Simulation summary

RPBE predicts that diffusion of the pair of substitutional Al and a vacancy on Si sites along the (110) twin boundary in MnP-type NiSi (remark: not checked against measurements) has a segregation energy from the same defect in bulk NiSi (negative if bound) of -0.83 eV.
DD-PBE0 on HSE06 geometries predicts that the complex formed by a silicon antisite on the nitrogen site and a boron-for-silicon substitution (Si_{N}–B_{Si}) in beta-Si3N4 (charge +1, spin 1/2, on the N site with 3 Si at a mean 1.73 Å, about C1 symmetry, nucleus: Si with 3 N at 1.70 to 1.73 Å and 1 Si at 2.21 Å, 2.21 Å from the atom with the most spin) (remark: the isotropic part lacks core polarization) has an isotropic ²⁹Si hyperfine coupling a of -26.3 MHz and an axial ²⁹Si hyperfine coupling b (A∥ = a + 2b) of -3.61 MHz.
r2SCAN predicts that a Si₂Ge≡Si• defect at the SiO2/Si0.75Ge0.25(110) interface, Si0.75Ge0.25 pseudomorphic to Si (0.8 Å into the Si0.75Ge0.25 from interface 2, total charge 0, reaction: Si• + H2O → Si-OH + H) (remark: one path at one site in one model; the bonds that change differ from those named; the released atom ends up bonded, not free; not checked against measurements) has a reverse barrier of 0.45 eV.
G0W0@ωB97X-D3(BJ)//ωB97X-D3(BJ) predicts that gaseous Te(OH)(OtBu) (name: (tert-butoxo)(hydroxo)tellurium) (remark: not checked against measurements) has a binding energy of occupied level 2 (counted from the highest, with levels of like energy grouped) of 10.4 eV, a binding energy of occupied level 3 (counted from the highest, with levels of like energy grouped) of 10.8 eV, a binding energy of occupied level 4 (counted from the highest, with levels of like energy grouped) of 12.1 eV, a binding energy of occupied level 5 (counted from the highest, with levels of like energy grouped) of 12.6 eV, a binding energy of occupied level 6 (counted from the highest, with levels of like energy grouped) of 13.0 eV and a binding energy of occupied level 7 (counted from the highest, with levels of like energy grouped) of 13.1 eV.